Computed values

Task: estimate the RPBE on rescaled r2SCAN geometries result for N trapped at a vacancy in V (Im-3m) (N next to 5 V, including the vacancy's formation, N taken from N2 gas) (remark: not checked against measurements; run without spin, though r2SCAN would give the crystal moments; a site further from the vacancy may bind it more).
Answer: solution energy E_sol excluding zero-point energy -0.03 eV and impurity solution energy after r2SCAN zero-point correction 0.00 eV